DFT results

compound, symmetry, method, spectral width of the hyperbolic regime [eV], average interband contribution to Im(ε) in the 800–2500 nm range
hexagonal Ni3InGa2 intermetallic, #191, r²SCAN, 0.00, 31
hexagonal Pt2InBi intermetallic, #187, r²SCAN, 0.00, 18
orthorhombic YMg5Cu2 intermetallic, #71, r²SCAN, 0.00, 34
tetragonal palladium platinum silicide (Pd5Pt4Si4), #87, r²SCAN, 0.00, 40